First-principles data

[PBEsol ΔSCF on r²SCAN+rVV10 geometries] bare MgO(100) surface, surface Mg atom (bonded to 5 O; 2.2 Å below the adsorbate-free surface's top heavy atom) beside intact adsorbed SiCl4, coverage = 0.71/nm2 (remark: its lab check passed, but had no case like this; a bond of the surface opens): magnesium 2p3/2 core-electron binding energy shift (ΔCEBE) from the same level in the substrate = 0.47 eV